Simulation summary

Calculations on LaRhGe3 [No. 107] with PBEsol yield a cell volume per atom of 19 Å^3/atom. Calculations on ScInN2 [No. 156] with PBE yield a cell volume per atom of 15 Å^3/atom. With PET-MAD-S 1.6 (machine-learned potential), we obtain for NbTaRuC [No. 187] a cell volume per atom of 14 Å^3/atom. With PBEsol, we obtain for B4 magnesium selenide a cell volume per atom of 26 Å^3/atom.